1. beta-SbO2 (C2/c): PBEsol+D3(BJ) (remark: doubtful) hole conductivity effective mass (directional harmonic mean) 1.052 m_0